DFT results

With DFT (PBE), we obtain for V7S8 (space group P-3m1) (no spin) a bulk modulus of 142 GPa.